Simulation summary

Compound, Space group, System, Theory, Remark, Result
"pseudomorphic Ru/θ-TaN(0001) with a clean, Ta-terminated substrate", -, 3 ML film, r²SCAN+rVV10, the slab's magnetism may be an artefact, "electronic work function (EWF) 4.77 eV; minimum interatomic distance between the first monolayer and substrate Ta 2.79 angstrom; Bader charge q per atom, first atomic layer -0.44 e; layer-resolved Hirshfeld spin moment per atom of the top layer, absolute value 0.00 μ_B; top-layer εd relative to EF -1.47 eV"
(CH3)3CN-covered Si-terminated TaSi2(10-12), -, simulation cell of 2.04 nm² in the surface plane, rev-vdW-DF2, "the surface itself rearranges; a forced packing, past saturation; may be far too high, as forms that rebuild the surface were set aside", surface work function at 4.9 adsorbates/nm² 3.56 eV; average Bader charge per adsorbate at a coverage of 4.9 nm⁻² -1.34 e
"atomic Al overlayer on Ni2Al3(10-11), Al-terminated surface", -, simulation cell of 1.21 nm² in the surface plane, rev-vdW-DF2, the program warned about an electronic state, surface work function at 12.4 adsorbates/nm² 4.50 eV; average Bader charge per adsorbate at a coverage of 12.4 nm⁻² 0.02 e
an adlayer of TiCp on Al-terminated γ-TiAl(110), -, 1.37 nm² cell, rev-vdW-DF2, -, surface work function at 0.7 adsorbates/nm² 4.11 eV; average Bader charge per adsorbate at a coverage of 0.7 nm⁻² 0.46 e; surface work function at 2.2 adsorbates/nm² 3.95 eV; average Bader charge per adsorbate at a coverage of 2.2 nm⁻² 0.40 e; surface work function at 2.9 adsorbates/nm² 3.94 eV; average Bader charge per adsorbate at a coverage of 2.9 nm⁻² 0.39 e
atomic nitrogen adsorbed as a layer on Rh(211), -, simulation cell of 1.07 nm² in the surface plane, rev-vdW-DF2, the surface itself rearranges, surface work function at 9.4 adsorbates/nm² 5.69 eV; average Bader charge per adsorbate at a coverage of 9.4 nm⁻² -0.72 e; surface work function at 13.1 adsorbates/nm² 5.97 eV; average Bader charge per adsorbate at a coverage of 13.1 nm⁻² -0.68 e; surface work function at 18.7 adsorbates/nm² 6.16 eV; average Bader charge per adsorbate at a coverage of 18.7 nm⁻² -0.68 e
orthorhombic SiTi, "Pnma, orthorhombic", "free-standing (010) nanofilm (thickness 0.18 nm), 1-atom-thick layer", DFT (r2SCAN), "this method missed its lab check on elements' work functions; partly reconstructed from the ideal cut; magnetic here, unlike the bulk, perhaps spuriously; counted from a Fermi level inside its gap", workfunction ϕ 4.29 eV
initially unpassivated aluminum (111) surface with fluorine adsorbed to an areal density of 3.6 atoms/nm², -, lateral cell area of 0.83 nm², rev-vdW-DF2//r²SCAN+rVV10, "a rebuilt layer, which a real surface needn't reach; r2SCAN+rVV10 missed its lab check on level shifts", electronic work function 5.00 eV; ΔΦ relative to the unmodified surface 0.76 eV
cubic Ag, "Fm-3m, cubic", "freestanding NW (wire axis ∥ [100], D = 1.06 nm), periodic cell containing 21 atoms", RPBE on rescaled r²SCAN geometries, this method missed its lab check on elements' work functions, workfunction ϕ 3.93 eV
C6H6* on Si-terminated tetragonal MoSi2(112), -, simulation cell of 1.24 nm² in the surface plane, rev-vdW-DF2, -, surface work function at 0.8 adsorbates/nm² 4.29 eV; average Bader charge per adsorbate at a coverage of 0.8 nm⁻² -1.00 e; surface work function at 1.6 adsorbates/nm² 4.24 eV; average Bader charge per adsorbate at a coverage of 1.6 nm⁻² -1.01 e
cubic Ir, "Fm-3m, cubic", "freestanding NW (wire axis ∥ [110], D = 0.82 nm), periodic cell containing 10 atoms", RPBE on rescaled r²SCAN geometries, this method missed its lab check on elements' work functions, workfunction ϕ 5.05 eV
an adlayer of Al(CH3) on Co(0001), -, 0.85 nm² cell, rev-vdW-DF2, -, surface work function at 5.9 adsorbates/nm² 4.40 eV; average Bader charge per adsorbate at a coverage of 5.9 nm⁻² 1.02 e; surface work function at 7.1 adsorbates/nm² 4.42 eV; average Bader charge per adsorbate at a coverage of 7.1 nm⁻² 1.04 e; surface work function at 8.2 adsorbates/nm² 4.42 eV; average Bader charge per adsorbate at a coverage of 8.2 nm⁻² 1.04 e
Os, P63/mmc, "free-standing 0.86 nm thick (0001) film, 4 atomic layers", RPBE on rescaled r²SCAN geometries, this method missed its lab check on elements' work functions, workfunction ϕ 5.17 eV